Computed values

r2SCAN+rVV10 predicts that orthorhombic MgI2·8H2O (Cmce) has an effective mass of holes in the a direction of 1.6 mₑ, a b-axis hole effective mass of 4.9 mₑ and a hole effective mass along the c axis of 5.2 mₑ.
r2SCAN gives Zr2Ni2AlSb (I-42d) a basal-plane hole effective mass of 1.2 mₑ and a hole effective mass along the c axis of 11 mₑ.
r2SCAN predicts that orthorhombic sodium tetrathiotantalate (Na3TaS4) (Fdd2) has a hole effective mass along the c axis of 9.6 mₑ, a b-axis hole effective mass of 15 mₑ and an effective mass of holes in the a direction of 28 mₑ.
r2SCAN gives monoclinic Bi2TiO5 (C2/c) a b-axis hole effective mass of 3.7 mₑ, a m_h* (10° from a*) of 3.8 mₑ and a hole effective mass at 10° from the c axis of 49 mₑ.
r2SCAN+U predicts that MnSnF4 (I41md) has a basal-plane hole effective mass of 3.5 mₑ and a hole effective mass along the c axis of 18 mₑ.
r2SCAN+rVV10 predicts that orthorhombic TlUSeS2 (Pmmn) has a b-axis hole effective mass of 0.41 mₑ, a hole effective mass along the c axis of 1.5 mₑ and an effective mass of holes in the a direction of 2.4 mₑ.
r2SCAN predicts that La2WO6 (P2/c) has a b-axis hole effective mass of 2.9 mₑ, a hole effective mass m_h* at 22° from [100] of 7.1 mₑ and an effective hole mass 2° away from the [101] direction of 12 mₑ.
r2SCAN predicts that tetragonal Rb3Au2I (I4/mmm) has a basal-plane hole effective mass of 2.3 mₑ and a hole effective mass along the c axis of 6.7 mₑ.
r2SCAN gives rhombohedral Ag(BF4)3 (R3c) a hole effective mass along the c axis of 18 mₑ.
r2SCAN gives Rb3GaF6 (P-1) an effective hole mass 12° away from the [101] direction of 12 mₑ, an effective hole mass 13° away from the [11−1] direction of 18 mₑ and an effective hole mass 14° away from the [1−10] direction of 32 mₑ.
r2SCAN gives rhombohedral NaTi2(AsO4)3 (R-3c) a basal-plane hole effective mass of 1.6 mₑ and a hole effective mass along the c axis of 6.3 mₑ.
r2SCAN+U predicts that monoclinic Ca2CoTiO6 (P21/c) has a m_h* (15° from a*) of 6.9 mₑ, a b-axis hole effective mass of 8.2 mₑ and a hole effective mass at 15° from the c axis of 8.4 mₑ.
r2SCAN+rVV10 predicts that rhombohedral Ba6AsP3 (R3) has a basal-plane hole effective mass of 2.1 mₑ and a hole effective mass along the c axis of 2.2 mₑ.
r2SCAN predicts that Ba4Ti2IrO10 (Cmce) has a hole effective mass along the c axis of 25 mₑ.
r2SCAN+rVV10 predicts that tetragonal C12H16AgClN4O6 (P-421c) has a basal-plane hole effective mass of 19 mₑ and a hole effective mass along the c axis of 36 mₑ.
r2SCAN+U gives BiCo3O8 (C2/m) an effective mass of holes normal to the (100) plane of 2.1 mₑ, a hole effective mass along the c axis of 2.7 mₑ and a b-axis hole effective mass of 4.0 mₑ.
r2SCAN+rVV10 gives GaSnON (Pca21) a b-axis hole effective mass of 0.30 mₑ, an effective mass of holes in the a direction of 2.3 mₑ and a hole effective mass along the c axis of 2.9 mₑ.
r2SCAN gives trigonal Ca3C3Se (P3m1) a basal-plane hole effective mass of 2.9 mₑ and a hole effective mass along the c axis of 15 mₑ.
r2SCAN gives orthorhombic CdBeS2 (Pna21) an effective mass of holes in the a direction of 0.68 mₑ, a b-axis hole effective mass of 1.2 mₑ and a hole effective mass along the c axis of 1.8 mₑ.
r2SCAN gives orthorhombic SrCa2NpN4 (Imma) a hole effective mass along the c axis of 0.64 mₑ, a b-axis hole effective mass of 1.2 mₑ and an effective mass of holes in the a direction of 1.4 mₑ.
r2SCAN gives orthorhombic MgZnPdO4 (Imma) an effective mass of holes in the a direction of 1.6 mₑ, a hole effective mass along the c axis of 1.9 mₑ and a b-axis hole effective mass of 5.9 mₑ.
r2SCAN+rVV10 gives C15H15FN2OS (Cc) a m_h* (3° from c*) of 1.2 mₑ and a hole effective mass m_h* at 3° from [100] of 2.2 mₑ.
r2SCAN predicts that orthorhombic Mg2CdS3 (Fdd2) has an effective mass of holes in the a direction of 1.0 mₑ, a hole effective mass along the c axis of 1.6 mₑ and a b-axis hole effective mass of 3.3 mₑ.
r2SCAN+rVV10 gives C24H16Cl4Hg2N6 (P-1) an effective hole mass 15° away from the [111] direction of 2.3 mₑ, an effective hole mass 20° away from the [1−11] direction of 8.8 mₑ and an effective hole mass 23° away from the [10−1] direction of 18 mₑ.